Computed values

Mn_3 cluster on monolayer MoSe$_{2}$
functional: r²SCAN+rVV10
remark: this method missed its lab check; reactions weren't searched for, so a lower one may exist
energy of a form that breaks surface bonds, relative to the lowest intact form: -2.05 eV

Pt 5-atom cluster supported on TiN(111) with a complete NH layer occupying the next layer of N sites
functional: r²SCAN+rVV10
remark: an idealized termination; this method missed its lab check; reactions weren't searched for, so a lower one may exist
energy of a form that breaks surface bonds, relative to the lowest intact form: -1.02 eV

Sn_5/H:Si(100)-(2×1), each dimer atom singly H-capped
functional: r²SCAN+rVV10
remark: this method missed its lab check; reactions weren't searched for, so a lower one may exist
energy of a form that breaks surface bonds, relative to the lowest intact form: -0.56 eV